Formula & System & Method & Remark & Initial-state ΔBE(O 1s) vs. the O mean in the defect-free film [eV] & Defect-induced initial-state shift in the O 1s binding energy of the same atom [eV] \\
\hline
InGaZnO$_4$ in the amorphous phase & O atom (bonded to 2 Ga and 1 Zn; 1.86 Å from the defect) at interstitial H (charge +1; as a hydroxyl; nearest metals Ga at 2.4 Å, In at 2.6 Å, Ga at 2.8 Å, Ga at 2.9 Å and Zn at 3.0 Å) & DFT (r2SCAN) & not checked against measurements; a learned potential made the glass; includes a lasting rearrangement of the glass; without the cell's charged background, about 0.2 eV higher per unit of positive charge; with the core hole its sign may differ & 0.14 & 0.16 \\